| crystal | symmetry | functional | result |
|---|---|---|---|
| tetragonal Y₂TiPd₃Ga₄ | P4̄m2 | r²SCAN | intraband plasma frequency 3.98 eV; v_F,rms 4.26 ×10⁵ m/s; resistivity–mean free path product (ρλ) 14.3 ×10⁻¹⁶ Ω m²; ω_p,min 2.87 eV; maximum plasma energy ħω_p 4.43 eV; ρ_0λ along the best axis 12.1 ×10⁻¹⁶ Ω m² |
| tetragonal La₃Ga₄Ge | I4/mcm | r²SCAN | intraband plasma frequency 2.77 eV; v_F,rms 3.80 ×10⁵ m/s; resistivity–mean free path product (ρλ) 27.3 ×10⁻¹⁶ Ω m²; ω_p,min 2.57 eV; maximum plasma energy ħω_p 2.86 eV; ρ_0λ along the best axis 26.9 ×10⁻¹⁶ Ω m² |
| orthorhombic ZrCu₅Al₇ | Imm2 | r²SCAN | intraband plasma frequency 4.14 eV; v_F,rms 6.40 ×10⁵ m/s; resistivity–mean free path product (ρλ) 19.7 ×10⁻¹⁶ Ω m²; ω_p,min 3.54 eV; maximum plasma energy ħω_p 4.96 eV; ρ_0λ along the best axis 13.8 ×10⁻¹⁶ Ω m² |
| tetragonal VMo₂Cr | P4/mmm | r²SCAN | intraband plasma frequency 6.68 eV; v_F,rms 7.10 ×10⁵ m/s; resistivity–mean free path product (ρλ) 8.45 ×10⁻¹⁶ Ω m²; ω_p,min 6.64 eV; maximum plasma energy ħω_p 6.76 eV; ρ_0λ along the best axis 8.30 ×10⁻¹⁶ Ω m² |
| Y2Co17C | C2/m | r²SCAN | intraband plasma frequency 2.72 eV; v_F,rms 2.13 ×10⁵ m/s; resistivity–mean free path product (ρλ) 19.5 ×10⁻¹⁶ Ω m²; ω_p,min 2.42 eV; maximum plasma energy ħω_p 3.19 eV; ρ_0λ along the best axis 16.1 ×10⁻¹⁶ Ω m² |
| tetragonal CoNi₉Cu₂ | P4/mmm | r²SCAN | intraband plasma frequency 5.87 eV; v_F,rms 3.97 ×10⁵ m/s; resistivity–mean free path product (ρλ) 8.08 ×10⁻¹⁶ Ω m²; ω_p,min 5.82 eV; maximum plasma energy ħω_p 5.90 eV; ρ_0λ along the best axis 7.80 ×10⁻¹⁶ Ω m² |
| tetragonal Y₂Ga₉Sn | P4/mmm | r²SCAN | intraband plasma frequency 5.81 eV; v_F,rms 7.61 ×10⁵ m/s; resistivity–mean free path product (ρλ) 12.0 ×10⁻¹⁶ Ω m²; ω_p,min 5.66 eV; maximum plasma energy ħω_p 5.89 eV; ρ_0λ along the best axis 11.9 ×10⁻¹⁶ Ω m² |
| tetragonal FePd₅Te | P4/mmm | r²SCAN | intraband plasma frequency 2.53 eV; v_F,rms 2.68 ×10⁵ m/s; resistivity–mean free path product (ρλ) 23.3 ×10⁻¹⁶ Ω m²; ω_p,min 2.19 eV; maximum plasma energy ħω_p 2.68 eV; ρ_0λ along the best axis 19.7 ×10⁻¹⁶ Ω m² |
| GdIr2B2 | Fddd | r²SCAN | intraband plasma frequency 3.90 eV; v_F,rms 4.29 ×10⁵ m/s; resistivity–mean free path product (ρλ) 15.6 ×10⁻¹⁶ Ω m²; ω_p,min 3.12 eV; maximum plasma energy ħω_p 4.91 eV; ρ_0λ along the best axis 10.1 ×10⁻¹⁶ Ω m² |
| tetragonal Mg₃FePt₄ | P4/mmm | r²SCAN | intraband plasma frequency 5.20 eV; v_F,rms 7.38 ×10⁵ m/s; resistivity–mean free path product (ρλ) 15.1 ×10⁻¹⁶ Ω m²; ω_p,min 3.90 eV; maximum plasma energy ħω_p 5.74 eV; ρ_0λ along the best axis 12.9 ×10⁻¹⁶ Ω m² |
| tetragonal La₃Zn₂ | I4/mmm | r²SCAN | intraband plasma frequency 3.54 eV; v_F,rms 3.95 ×10⁵ m/s; resistivity–mean free path product (ρλ) 17.1 ×10⁻¹⁶ Ω m²; ω_p,min 2.16 eV; maximum plasma energy ħω_p 4.06 eV; ρ_0λ along the best axis 13.3 ×10⁻¹⁶ Ω m² |
| hexagonal La₂Ni₂SbAs | P6̄m2 | r²SCAN | intraband plasma frequency 2.49 eV; v_F,rms 3.82 ×10⁵ m/s; resistivity–mean free path product (ρλ) 32.1 ×10⁻¹⁶ Ω m²; ω_p,min 1.42 eV; maximum plasma energy ħω_p 2.88 eV; ρ_0λ along the best axis 24.9 ×10⁻¹⁶ Ω m² |
| rhombohedral SrMgPdAg | R3m | r²SCAN | intraband plasma frequency 5.14 eV; v_F,rms 8.28 ×10⁵ m/s; resistivity–mean free path product (ρλ) 16.2 ×10⁻¹⁶ Ω m²; ω_p,min 4.10 eV; maximum plasma energy ħω_p 5.59 eV; ρ_0λ along the best axis 14.3 ×10⁻¹⁶ Ω m² |
| monoclinic Ni₅As | C2/m | r²SCAN | intraband plasma frequency 2.32 eV; v_F,rms 1.47 ×10⁵ m/s; resistivity–mean free path product (ρλ) 15.0 ×10⁻¹⁶ Ω m²; ω_p,min 1.98 eV; maximum plasma energy ħω_p 2.63 eV; ρ_0λ along the best axis 12.3 ×10⁻¹⁶ Ω m² |
| cubic Li₂AgSn | Fm3̄m | r²SCAN | intraband plasma frequency 7.20 eV; v_F,rms 10.9 ×10⁵ m/s; resistivity–mean free path product (ρλ) 10.5 ×10⁻¹⁶ Ω m² |
| monoclinic Fe₄CoIr | C2/m | r²SCAN | intraband plasma frequency 5.50 eV; v_F,rms 5.45 ×10⁵ m/s; resistivity–mean free path product (ρλ) 10.9 ×10⁻¹⁶ Ω m²; ω_p,min 5.42 eV; maximum plasma energy ħω_p 5.62 eV; ρ_0λ along the best axis 10.2 ×10⁻¹⁶ Ω m² |